## TaZrSi4 (space group Cm)
r2SCAN results
average distance from the Zr site to its 11 nearest neighbors: 2.877 Å